DFT results

| Compound | Case | Theory | Remark | Result |
|---|---|---|---|---|
| clean, adatom-reconstructed silicon(111)-2×2 surface | band of the umbrella of CH3 bonded to Si (one mode per cell) at the reacting site after the step SiH3CH3(g) → SiH2CH3* + H* (at an adatom and the nearest rest atom (bare Si and bare Si)), in-plane cell area of 1.5 nm² | r2SCAN+rVV10 | not checked against measurements; the product may have lower forms | infrared intensity (per cell, field normal to the surface) 1.8 km/mol |
| Ta(110) with no preadsorbed species | band of the bend of CH bonded to two C and two Ta (mixed with the C-C stretch of CH bonded to two C and Ta; the 5th highest in wavenumber of 9 such; 2 modes per cell) at the reacting site after the step RuCp2 → Ru(C5H5)* + C5H5*, in-plane cell area of 1.2 nm² | r2SCAN+rVV10 | not checked against measurements; the product may have lower forms | infrared intensity (per cell, field normal to the surface) 1.8 km/mol |
| Mo(110) with no preadsorbed species | band of the antisymmetric Ta-Cl stretch of Cl bonded to Mo and Ta (mixed with the symmetric Mo-Cl stretch of Cl bonded to three Mo; one mode per cell) at the reacting site after the step TaCl5 → TaCl4* + Cl*, in-plane cell area of 1.1 nm² | rev-vdW-DF2 | not checked against measurements; the product may have lower forms | infrared intensity (per cell, field normal to the surface) 1.1 km/mol |
| Ir(111) with 0.25 ML of O in fcc hollows, (2×2) | band of the bend of CH bonded to two C and Ir (mixed with the C-C stretch of CH bonded to two C and Ir; the highest in wavenumber of 6 such; one mode per cell) at the reacting site after the step RuCp2 → Ru(C5H5)* + C5H5*, in-plane cell area of 1.0 nm² | r2SCAN+rVV10 | not checked against measurements; the product may have lower forms | infrared intensity (per cell, field normal to the surface) 0.0 km/mol |
| Ru(0001) with no preadsorbed species | band of the S-C stretch of CH2 bonded to C and S (one mode per cell) at the reacting site after the step EtSH → SEt* + H* (EtSH dissociates at a bond to H), in-plane cell area of 1.0 nm² | rev-vdW-DF2 | not checked against measurements; the product may have lower forms | infrared intensity (per cell, field normal to the surface) 0.6 km/mol |
| hydroxylated monoclinic HfO2(-111) slab carrying 2.3 bridging and 2.3 terminal OH groups per square nanometer | band of the Hf-O stretch of O bonded to three Hf and Mo (mixed with the Hf-O stretch of O bonded to Hf and Mo; Mo-O stretch of O bonded to three Hf and Mo; one mode per cell) at the reacting site before the step O-H* + O-MoO2Cl* → (O)2MoO2* + HCl (earlier: MoO2Cl2 binds at O-H and loses Cl as HCl), in-plane cell area of 1.3 nm² | rev-vdW-DF2 | not checked against measurements; other bonds also changed, which the equation doesn't show; less sure, as it couples to atoms that were held | infrared intensity (per cell, field normal to the surface) 0.5 km/mol |
| (0001) face of beta-Si3N4 carrying 6.0 NH2 sites and 6.0 NH sites per nm² | band of the wag of NH2 bonded to Hf (2 modes per cell) at the reacting site before the step N-H* + N-Hf(NH2)3* → (N)2Hf(NH2)2* + NH3 (earlier: HfCl4 binds at N-H and loses Cl as HCl, then NH3 replaces the grafted group's Cl with NH2, releasing HCl (three times)), in-plane cell area of 1.5 nm² | GGA-PBEsol | not checked against measurements; less sure, as it couples to atoms that were held; rough, from few k-points | infrared intensity (per cell, summed over both in-plane directions) 280 km/mol |
| α-cristobalite SiO2(101) surface with 4.9 single silanol groups per nm² | band of the Si-O stretch of O bonded to Hf and Si (mixed with the Hf-O stretch of O bonded to Hf and Si; one mode per cell) at the reacting site before the step Hf-O-H* + InMe3 → Hf-O-InMe2* + CH4 (earlier: HfCl4 binds at O-H and loses Cl as HCl, then H2O replaces the grafted group's Cl with OH, releasing HCl (three times)), in-plane cell area of 1.6 nm² | GGA-PBEsol | not checked against measurements; rough, from few k-points | infrared intensity (per cell, summed over both in-plane directions) 33 km/mol |
| hydroxyl-covered (0001) face of alpha-Al2O3 with 15.3 bridged OH groups/nm² | band of the rock of CH2 bonded to two C (mixed with the rock of CH3 bonded to C; one mode per cell) at the reacting site after the step O-H* + Ru(EtCp)2 → O-Ru(EtCp)* + EtCpH, in-plane cell area of 1.4 nm² | GGA-PBEsol | not checked against measurements; the product may have lower forms | infrared intensity (per cell, field normal to the surface) 0.1 km/mol |
| NH2/H-terminated GaN(10-10) (one NH2 on each surface Ga, one H on each surface N) | band of the antisymmetric Si-C stretch of CH3 bonded to Si (mixed with the rock of CH3 bonded to Si; 2 modes per cell) at the reacting site after the step N-H* + SiMe3(NMe2) → N-SiMe3* + HNMe2, in-plane cell area of 1.0 nm² | r2SCAN+rVV10 | not checked against measurements; the product may have lower forms | infrared intensity (per cell, field normal to the surface) 1.6 km/mol |
| amorphous InGaZnO4 with 6.9 OH per nm² | band of the bend of OH bonded to Ga and In (the higher in wavenumber of 2 such; one mode per cell) at the reacting site before the step O-H* + O-MoO2Cl* → (O)2MoO2* + HCl (earlier: MoO2Cl2 binds at O-H and loses Cl as HCl), 1.2 nm² cell | GGA-PBEsol | not checked against measurements; one small patch, and a learned potential made the glass; rough, from few k-points | infrared intensity (per cell, summed over both in-plane directions) 110 km/mol |
| clean (001) surface of Si0.5Ge0.5, 2×1-reconstructed | band of the scissor of SiH2 bonded to two Si (mixed with the antisymmetric deformation of SiH3 bonded to Si; one mode per cell) at the reacting site after the step Si2H6(g) → Si2H5* + H* (at the two atoms of one dimer (bare Si and bare Si)), in-plane cell area of 2.5 nm² | rev-vdW-DF2 | not checked against measurements; the product may have lower forms | infrared intensity (per cell, field normal to the surface) 4.4 km/mol |